WMo$_2$Cr (110) (P4mm), 8.7 Å thick film by DFT-HSE06 -> calculated electronic band gap 0.0 eV
YRh$_2$Ga$_2$ (100) (P4/nmm), 8.4 Å thick film by DFT-HSE06 -> calculated electronic band gap 0.0 eV